When sodium cobalt(II) phosphate (#14) is calculated with r²SCAN+U, the mh at 2° to [100] is 9.0 m_e.